Within rev-vdW-DF2, tantalum replacing one molybdenum atom 4.6 Å beneath the silicon-terminated (10-11) face of hexagonal MoSi2 is found to have a height of Ta above the clean surface's top atoms of -4.54 Å, a displacement of Ta from the lattice site of 0.03 Å, a distance from Ta to the nearest Si of 2.57 Å, a Bader charge of Ta of 0.81 e and a largest displacement of a host atom of 0.06 Å.
Within rev-vdW-DF2, one Ta atom filling a single Pt vacancy 4.0 Å beneath the Si-terminated (011) facet of PtSi (b < a < c setting) is found to have a height of Ta above the clean surface's top atoms of -3.72 Å, a displacement of Ta from the lattice site of 0.31 Å, a distance from Ta to the nearest Si of 2.49 Å, a distance from Ta to the nearest Pt of 2.86 Å, a Bader charge of Ta of 0.99 e and a largest displacement of a host atom of 0.20 Å.